HSE06-D3(BJ)//r2SCAN+rVV10 gives the reaction O-H* + HfCp(OMe)3 → O-Hf(C5H5)(OMe)2* + MeOH (HfCp(OMe)3 = (cyclopentadienyl)trimethoxohafnium) on hydroxylated m-ZrO2(-111), bridging OH coverage 4.5 nm⁻² (1.33 nm² periodic slab model) (remark: r2SCAN+rVV10 missed its lab check on barriers; a lower path may exist; includes a rearrangement of the surface) an E_a from the adsorbed state of 1.10 eV.

LAK ΔSCF on r2SCAN geometries predicts that a Zn atom (neighbours O at 1.89, 1.90, 1.98 and 2.16 Å; nearest metal Zn at 3.00 Å) in amorphous In-Ga-Zn-O (In:Ga:Zn = 2:1:3) (no defects, quench #1) (remark: not checked against measurements; a learned potential made the glass) has a Zn 2p XPS binding energy shift vs. the mean over Zn atoms in the defect-free film of -0.04 eV.

r²SCAN predicts that one impact of a neutral 35 eV Ar atom on Si(100)-(2×1) with Cl-saturated dimers (1 Cl on each dimer Si) (incident along the normal, aimed at a point 0.1 Å from the middle of the widest gap between the top atoms, on a line that passes 1.90 Å from Si 1.2 Å below the top and 0.15 Å from Si 2.5 Å below the top, slab at 0 K, at the moment of the greatest force on the projectile) (remark: not checked against measurements; one trajectory, not a mean) has a system potential energy measured from that of the unperturbed target and the free projectile of 18.23 eV.

r2SCAN + Landauer transport predicts that the (201) twin boundary in C54 TiSi2 (with a the shortest axis and c the longest) (remark: this method missed its lab check on pure metals' clean boundaries) has a resistance-area product of 2.29 fΩ m², a mean electron reflectance of 60.2 % and a ballistic Landauer conductance per unit area of 0.2632 ×10¹⁵ S/m².

r2SCAN+rVV10 gives lithium- and yttrium-codoped wurtzite ZnO, with 4.17% and 4.17% of cation sites occupied, respectively (fully relaxed, single Zn44Li2Y2O48 SQS, single domain) a clamped-ion e33 of -0.65 C/m2, an internal-strain term of e33 of 2.24 C/m2 and a clamped-ion elastic constant C33 of 297 GPa.

r²SCAN predicts that the Rh_Si defect in beta-silicon nitride (M_tot = 3 μ_B at q = -2, M_tot = 2 μ_B at q = -3, metastable state at q = -3) (remark: a lower electronic state was found; one charge is never the lowest (negative U); such energies were too low in their lab check) has a vertical photoionization energy for electron emission from charge state -3 of 2.44 eV, a classical (Franck-Condon) emission energy for radiative hole capture at charge -3 of 2.55 eV and a Franck-Condon photoionization energy for hole release from charge -2 of 4.95 eV.

RPBE predicts that Mo (space group Im-3m) (under a constant hydrostatic pressure of 8 GPa, in shear on (112) along [-1-11], other stresses relaxed, stress and strain counted from the hydrostatic state) has a shear stress based on instantaneous area at a shear strain γ of 19.2% of 15.9 GPa and a shear stress based on instantaneous area at a shear strain γ of 21% of 15.3 GPa.

PBE0-D3(BJ) gives the gas-phase reaction Co(MeCp)(chd) + NH3 → Co(NH2)(chd) + MeCpH (chd: 1,3-cyclohexadiene) (remark: not checked against measurements; the products need a change of spin; the barrier from the reactants' complex may be much higher) a ΔH^‡ at 298 K for one step, referenced to isolated reactants of 174.9 kJ mol⁻¹ and an entropy of the transition state relative to the separated reactants at 298 K and 1 bar, single step of -132 J/(mol K).

ωB97X-D3(BJ) predicts that gaseous CF3I (name: trifluoroiodomethane) has a centre-to-ligand C–F distance of 1.332 angstrom, an interatomic distance d(C-I) of 2.130 angstrom, a F–C–F angle of 108 ° and a bond angle ∠(F–C–I) of 111 °.

HSE06 + Boltzmann transport with a constant mean free path predicts that ZrCo3B2 (space group P6/mmm) (r2SCAN lattice parameters and atomic positions) (remark: the same calculation in r2SCAN missed its lab check; the lattice has imaginary phonons at 295 K in one or more functionals; the mean Hall coefficient's sign depends on the scattering that is assumed; so anisotropic that a polycrystal's value can lie far from the mean) has an effective carrier density derived from the magnitude of the averaged Hall coefficient at 295 K of 9.10 ×10²² cm⁻³.

RPBE on r2SCAN geometries gives W-site Ti at the energy barrier top for 1/2[11-1] shear on (112) in tungsten (space group Im-3m) (remark: not checked against measurements) an E_seg at the site nearest the fault plane, negative for binding of 0.087 eV.

ωB97X-D3(BJ) predicts that gaseous AsO2H (name: hydridodioxoarsenic) has a centre-to-ligand As–O distance of 1.600 angstrom, an interatomic distance d(As-H) of 1.510 angstrom, a bond angle ∠(H–As–O) of 114 ° and an O–As–O angle of 133 °.

LDA gives Er-doped polar orthorhombic Hf0.5Zr0.5O2 (Pca2₁) with Er on 6.25% of cation sites and charge-compensating vacancies on 1.56% of O sites (Hf15Zr15Er2O63 SQS (one configuration), (111) film, in-plane strain +2% biaxial, single domain, long axis labelled 1, polarization axis labelled 3 with its sense taken from the fluorite parent) (remark: not checked against measurements) a d33,f along the film normal of 1.17 pm/V.

a mean-field microkinetic model on rev-vdW-DF2 (worse than guessing on published processes) gives thermal ALD of Ru on Ru(0001) from Ru(dmbd)(CO)3, then N2O (doses: 10 Pa for 2 s then 100 Pa for 10 s, with 5 s purges, dmbd: 2,3-dimethylbutadiene) (remark: this model missed its lab check; the model has no sink for the precursor's carbon, so any that stays limits growth; no sign that the precursor is stable; rests on which adsorbates are assumed to crowd each other; the precursor may go on decomposing, so the real window may end far lower; the film may be impure) an upper temperature limit of the ALD window (scanned from 50 to 400 °C) of 400 °C.

PBEsol gives Ir_3/ML-WS2 (ML = monolayer) (most stable configuration found, no reaction with the surface) (remark: the same calculation in r2SCAN+rVV10 missed its lab check; rests on an intact structure that is metastable against reacting with the surface) an E_(N−1) + E_1 − E_N (adsorbed clusters and isolated adatom) of 2.59 eV.

r2SCAN+rVV10 predicts that Ga-doped rutile TiO2 with 2 Ga replacing Ti and 1 O vacancy per 8 formula units (RuO2-clamped (110) epitaxial film, most stable arrangement identified, space group P1, ideal rutile axis convention with a ≤ b) (remark: not checked against measurements; for one orientation of the dopants; the cell is polar, so this may be a frozen ferroelectric's response; undoped rutile TiO2 comes out much too soft; includes local shifts around the defects) has a P_ionic from formal oxidation states of 17.2 μC/cm².

r²SCAN predicts that a Ga atom (bonded to 4 O; 2.36 Å from the defect) at interstitial H (charge +1; as a hydroxyl; nearest metals Ga at 2.4 Å, Ga at 2.6 Å, Ga at 2.6 Å, Ga at 2.8 Å and Ga at 3.4 Å) in Ga-Zn-O in the amorphous phase (Ga:Zn at. ratio 5:1) (remark: such values missed their lab check; a learned potential made the glass; includes a lasting rearrangement of the glass) has a ⁷¹Ga QCC (C_Q) of -18.2 MHz and an asymmetry parameter η of the electric field gradient tensor of 0.69.

B2GP-PLYP-D3(BJ)//ωB97X-D3(BJ) gives gaseous HfMe3⁻ (singlet, anion of: trimethylhafnium) an electronic energy difference (triplet minus singlet) of 0.74 eV.

ωB97X-D3(BJ) predicts that a ligand-exchange intermediate for TiBr4(g) + AlI3(g) → TiBr3I(g) + AlBrI2(g) (singlet, with both the reactant and the product bonds) has an interatomic distance R(Ti-Br) for the bond cleaved during the reaction of 2.63 angstrom, a MBO of the Ti–Br bond that breaks in the reaction of 0.62, an interatomic distance R(Al-I) for the bond cleaved during the reaction of 2.58 angstrom, a MBO of the Al–I bond that breaks in the reaction of 0.72, a Ti–I distance (bond formed in the reaction) of 2.73 angstrom and a Ti-I MBO (bond formed on reaction) of 0.79.

a collision-limit estimate on r2SCAN-D4//PBE0-D3(BJ) gives the gas-phase reaction Zr(NMe2)3(OAc) → Zr(NMe2)3 + OAc (remark: not checked against measurements; the functionals disagree widely) an upper-limit estimate of log10(k_∞ / s⁻¹) at T = 200 °C of -36.2, an upper-limit estimate of log10(k_∞ / s⁻¹) at T = 300 °C of -26.5 and an upper-limit estimate of log10(k_∞ / s⁻¹) at T = 400 °C of -19.6.

optB88-vdW on rev-vdW-DF2 geometries predicts that an ordered monolayer of the carboxylic acid C5H10O2 (R-COOH → RCOO* + ½ H2, R = butyl) on clean Co(0001) (remark: this kind of calculation missed its lab check) has a coverage Γ of lowest E per molecule (tested at 3.81, 4.76 and 5.44) of 4.76 molecules/nm².

r2SCAN with a full core hole gives an O atom (neighbours Ga at 1.83 Å (which has 4 O), In at 2.08 Å (5 O), Zn at 2.18 Å (4 O), In at 2.36 Å (6 O)) in InGaZnO4 (amorphous, low density, 5.24 g/cm³) (pristine structure from quench run 3, 1 eV line broadening, absolute energy scale set by the measured peak of ZnO) (remark: not checked against measurements; a learned potential made the glass) an oxygen K-edge photoabsorption cross section at peak 1 of 3 of 0.86 Mb, a σ_peak (O K-edge, 2nd of 3 peaks) of 0.83 Mb and an O K-edge absorption cross section at the 3rd of 3 peaks of 0.40 Mb.

HSE06 predicts that H interstitial in 5:1:3 (In:Ga:Zn) amorphous In-Ga-Zn oxide (simulation cell of 168 atoms, sample ID 5, Fermi level at the conduction band bottom, energies vs. ½H2) (remark: a learned potential made the glass; not checked against measurements) has a formation energy at the most stable site in charge state +1 of -1.65 eV and a minimum formation energy across sites in the -1 charge state, excluding non-hydride configurations at -1 of 1.05 eV.

HSE06 (partly with r2SCAN force constants) + T-matrix and Boltzmann transport gives the I_As defect in zinc-blende gallium arsenide (space group F-43m) (defect charge +2, concentration 1e20 cm⁻³, carrier-phonon scattering not included) (remark: the same calculation in r2SCAN missed its lab check on dopants that give free carriers; the defect's scattering is probably a little low) a lattice thermal conductivity κ_L at 300 K for a boundary mean free path of 20 nm of 5.53 W m⁻¹ K⁻¹, a lattice thermal conductivity κ_L at 300 K for a boundary mean free path of 100 nm of 10.1 W m⁻¹ K⁻¹ and a lattice thermal conductivity κ_L at 300 K for a boundary mean free path of 1000 nm of 16.6 W m⁻¹ K⁻¹.

HSE06+rVV10 on r2SCAN+rVV10 geometries predicts that one gold atom on free-standing monolayer 1H-WS2 with one tungsten vacancy (remark: the same calculation in r2SCAN+rVV10 missed its lab check) has a binding strength at the deepest site, measured from the isolated atom (positive if bound) of 3.92 eV and a most favourable site energy, adatom on the perfect sheet taken as zero of -3.19 eV.

ωB97M-V//ωB97X-D3(BJ) predicts that the Pd(CO)⁺ + CO dissociation channel of isolated Pd(CO)2⁺ (remark: not checked against measurements; unsure, as CCSD(T) disagrees) has a ΔE_diss(0 K) of 1.40 eV.

transition-state theory on rev-vdW-DF2//r2SCAN+rVV10 gives the reaction NH2* + BuSH → SBu* + NH3 (BuSH = butanethiol) on aminated m-HfO2(001) with 3.8 bridging NH2/nm² and 3.8 bridging OH/nm² (1.06 nm² slab cell, gas phase at 10 Pa) (remark: this method missed its lab check on sticking probabilities; the slab has a lower form) a log₁₀ of the net reaction rate per surface site (s⁻¹) at 150 °C, side reactions ignored of 1.4, a log₁₀ of the net reaction rate per surface site (s⁻¹) at 250 °C, side reactions ignored of 1.0, a log₁₀ of the net reaction rate per surface site (s⁻¹) at 350 °C, side reactions ignored of 0.7 and a log₁₀ of the net reaction rate per surface site (s⁻¹) at 450 °C, side reactions ignored of 0.5.

HSE06 on r2SCAN+rVV10 geometries gives w-GaN:Lu with Lu at 8.33% of cation sites (uniform switching path through layered-hexagonal, (0001) film, ε_biax = 0%, one quasirandom Ga44Lu4N48 cell) (remark: not checked against measurements) an activation barrier for ferroelectric switching of 516.7 meV per formula unit.

r²SCAN predicts that boron nitride (space group F-43m) (tensile axis ∥ [100], all other σ_ij = 0) has a strain energy at 1% tensile strain of 1.4 meV/atom, a strain energy at 2.5% tensile strain of 8.7 meV/atom, a strain energy at 5% tensile strain of 34.4 meV/atom, a strain energy at 7.5% tensile strain of 76.8 meV/atom, a strain energy at 10% tensile strain of 135.2 meV/atom and a strain energy at 12.5% tensile strain of 208.7 meV/atom.

scalar-relativistic ωB97M-V predicts that a single gas-phase pair of neutral Be and Cd atoms (different orbitals for different spins, lowest state found) (remark: unlike r2SCAN's) has a twice the total spin projection (2S_z) at 1.6 Å of 0.00 and a twice the total spin projection (2S_z) at 1.8 Å of 0.00.

transition-state theory with Eckart tunneling on PW6B95-D3(BJ)//ωB97X-D3(BJ) gives the gas-phase reaction MoO2Br2 + SiH(OSiH3)3 → MoO2(Si(OSiH3)3)Br + HBr (second reactant: a molecular model of a hydride; surface modeled: silica) (remark: not checked against measurements; another of the model's groups binds in the highest saddle, which may lie too low) a log10 of the bimolecular rate constant in cm³/(molecule·s) at 100 °C (high-pressure limit) of -36.9, a log10 of the bimolecular rate constant in cm³/(molecule·s) at 200 °C (high-pressure limit) of -32.5, a log10 of the bimolecular rate constant in cm³/(molecule·s) at 300 °C (high-pressure limit) of -29.6 and a log10 of the bimolecular rate constant in cm³/(molecule·s) at 400 °C (high-pressure limit) of -27.5.

rev-vdW-DF2//r2SCAN+rVV10 predicts that the reaction O-H* + Ru(dmpd)2 → O-Ru(dmpd)* + Hdmpd (Ru(dmpd)2 = bis(2,4-dimethylpentadienyl)ruthenium) on amorphous MoO3 with 4.1 OH per nm² (a model of molybdenum's native oxide) (1.46 nm² cell) (remark: not checked against measurements; one patch of a glass that a learned potential made) has a reaction energy from the separated reactants to the separated products of -0.13 eV.